Computed values

PBEsol gives Mn2CoGe (F-43m) (remark: doubtful) a density of states within about 0.4 eV of the Fermi level of 0.785 states/eV per atom, a spin polarisation near the Fermi level of 64.00 % and a largest spin moment on one atom of 2.650 μB. r2SCAN+SOC gives a neutral B vacancy defect (Vac_B) in B6 Hf1 Zr2 (P-31m, trigonal) (cell size N_atoms = 27) a density of states within about 0.4 eV of the Fermi level of 0.184 states/eV per atom. HSE06 predicts that a neutral Co vacancy defect (Vac_Co) in Co2 Fe3 Ni7 (Amm2, orthorhombic) (cell size N_atoms = 24) has a density of states within about 0.4 eV of the Fermi level of 0.245 states/eV per atom, a spin polarisation near the Fermi level of -19.40 %, a net spin moment of the cell of 35.28 μB and a largest spin moment on one atom of 3.412 μB. PBEsol predicts that MnPd3Pt2 (C2) (remark: not the ground state) has a density of states within about 0.4 eV of the Fermi level of 1.083 states/eV per atom, a spin polarisation near the Fermi level of 23.89 %, a shear modulus (Hill average) of 71.23 GPa, a Young's modulus (Hill average) of 192.4 GPa, a highest zone-centre vibration of the computed cell of 228.0 cm⁻¹ and a largest spin moment on one atom of 3.901 μB.